Simulation summary

Compound	Case	Method	Remark	Result
MoO(OH)Br₂* + H* -> MoOBr₂* + H₂O* step on the Si-terminated Mo₃Si(110) slab	-	rev-vdW-DF2	this method puts whole depositions too far uphill	Δ_rE for separately adsorbed species 0.25 eV
clean Si(001)-2x1, one subsurface Sn just under the site	reaction BH3(g) → BH2* + H* (dissociative adsorption) at the two atoms of one dimer (bare Si and bare Si), surface cell area 2.36 nm²	HSE06-D3(BJ)//r2SCAN+rVV10	not checked against measurements	pre-reaction adsorption energy, negative when bound -2.10 eV; reaction energy from separated reactants to product -2.05 eV
Al₀.₆₇Sc₀.₃₃N (wurtzite), Ga content 16.7% of cation sites	zero stress, one Al₂₄Sc₁₆Ga₈N₄₈ special quasirandom structure (SQS), single-domain	r2SCAN+rVV10	-	clamped-ion contribution to the piezoelectric constant e33 -0.61 C/m2; internal-strain term of e33 2.94 C/m2; clamped-ion C33 364 GPa
the aqueous cleavage of the Si-Ge bond of Si(SiH3)2(OH)-GeH3 (a cluster model of SiGe) by water	3 further explicit waters, in pure water, direct path with no adduct	ωB97M-V/C-PCM//B3LYP-D4	this method missed its lab check; in ωB97M-V/SMD it lies below a neighboring minimum, so is no barrier from that side	TS1 Gibbs energy at 25 °C referenced to the separated reactants (silicon–oxygen bond formation, silicon–germanium bond cleavage and hydrogen transfer) 78.5 kJ/mol; ΔG of TS2 vs. separated reactants (H transfer, 25 °C) 72.3 kJ/mol
Cl:Si₀.₅Ge₀.₅(100)-2×1 with both atoms of every dimer singly Cl-terminated	band of the Si-Cl stretch of Cl bonded to Si (mixed with the motion of the slab's own bonds; 4 modes per cell), 1.2 nm² supercell	r2SCAN+rVV10	not checked against measurements; this method's intensities are noisy on Si and Ge, and weak ones by twofold or more; one random arrangement of the alloy	IR band intensity per simulation cell (electric field along the surface normal) 59 km/mol
an extra Cu atom in amorphous Ta2O5	charge +2, mean over cells' lowest sites	DFT (r2SCAN)	this method missed its lab check; a learned potential made the glass	first-neighbour distance of the Cu atom 1.88 angstrom
S_ads on free-standing monolayer puckered GeS	-	hybrid DFT (HSE06)	the defect holds the carrier little better than the perfect sheet does; the same atoms are lower as another defect; such values missed their lab check	(2-/-) thermodynamic transition level above the valence band edge 2.63 eV; (2-/-) thermodynamic transition level below the conduction band edge -0.17 eV; (-1/-2) transition level referenced to vacuum -2.96 eV
amorphous indium gallium zinc oxide with an atomic ratio of In:Ga:Zn = 4:1:1	O atom (bonded to 3 In; 3.18 Å from the defect) at an O vacancy (charge +2; the missing O was bonded to 4 In; nearest metals In at 2.2 Å, In at 2.2 Å, In at 2.7 Å, In at 3.4 Å and In at 3.7 Å)	LAK on r2SCAN geometries	such values missed their lab check; a learned potential made the glass; includes a lasting rearrangement of the glass	¹⁷O quadrupolar coupling constant C_Q 4.51 MHz